First-principles data

Compound & Space group & System & Theory & Remark & Result \\
\hline
AuCuRu$_4$Sc$_6$ & I4/mmm, No. 139 & [100], [001] shear strain component = +1.5% & r²SCAN & - & density of states N(E) averaged over approximately E$_F$ ± 0.4 eV 0.463 states/eV per atom; E$_{strained}$ − E$_{unstrained}$ 0.665 meV atom⁻¹; shear stress σ$_s$ 0.816 GPa \\
CrGaIrRu & R3m, No. 160 & +2% [1-100] uniaxial strain, lateral dimensions fixed & r²SCAN & doubtful: the average over energy may be far from the value at the Fermi level itself, and can even change the other way & density of states N(E) averaged over approximately E$_F$ ± 0.4 eV 0.286 states/eV per atom \\
Mg12Ag2AlGa & Cmmm & - & mBEEF & - & density of states N(E) averaged over approximately E$_F$ ± 0.4 eV 0.369 states/eV per atom \\
Hf$_3$Se$_7$SnTe & P3m1, No. 156 & +1.6% equibiaxial strain in (0001) & r2SCAN+rVV10 & doubtful: the average over energy may be far from the value at the Fermi level itself, and can even change the other way & density of states N(E) averaged over approximately E$_F$ ± 0.4 eV 0.120 states/eV per atom \\
HfGa2-type Al$_2$Ti & - & +1.5% equibiaxial strain in (001) & LAK & - & density of states N(E) averaged over approximately E$_F$ ± 0.4 eV 0.405 states/eV per atom \\
HfNb$_2$Se$_2$Te$_6$Ti & P1, No. 1 & - & r2SCAN+D3(BJ)-ATM & - & density of states N(E) averaged over approximately E$_F$ ± 0.4 eV 0.547 states/eV per atom \\
Pt$_3$Se$_7$TeZr & P3m1, No. 156 & at 1.5 GPa & HSE06+D3(BJ) & - & density of states N(E) averaged over approximately E$_F$ ± 0.4 eV 0.182 states/eV per atom \\
Al$_4$CoNi$_4$Ru$_2$ & P3m1, No. 156 & [11-20], [1-100] shear strain component = +2.25% & GGA-PBEsol & - & density of states N(E) averaged over approximately E$_F$ ± 0.4 eV 0.949 states/eV per atom; electron spin polarization in an energy window around E$_F$ -8.50 %; maximum site-projected spin moment 0.288 μB; E$_{strained}$ − E$_{unstrained}$ 1.312 meV atom⁻¹; shear stress σ$_s$ 1.478 GPa \\
Ni$_3$Pt$_4$Sn & I4/mmm, No. 139 & spin polarisation off & GGA-PBEsol & - & density of states N(E) averaged over approximately E$_F$ ± 0.4 eV 1.375 states/eV per atom; energy with respect to the ferromagnetically initialized state 16.42 meV per Ni atom \\
paramontroseite vanadium(IV) oxide & - & -2.4% (010) biaxial strain, out-of-plane dimension fixed & r²SCAN & - & density of states N(E) averaged over approximately E$_F$ ± 0.4 eV 0.395 states/eV per atom; electron spin polarization in an energy window around E$_F$ 99.87 %; maximum site-projected spin moment 0.829 μB; E$_{strained}$ − E$_{unstrained}$ 7.230 meV atom⁻¹; average in-plane stress (tensile positive) -4.921 GPa \\
AuCo$_4$Cu$_5$Hf$_6$ & Amm2, No. 38 & - & r²SCAN & - & density of states N(E) averaged over approximately E$_F$ ± 0.4 eV 0.677 states/eV per atom \\
Cr$_2$NbO$_8$V & P2/m, No. 10 & - & GGA-PBEsol & - & density of states N(E) averaged over approximately E$_F$ ± 0.4 eV 0.328 states/eV per atom; electron spin polarization in an energy window around E$_F$ 91.37 %; maximum site-projected spin moment 2.415 μB \\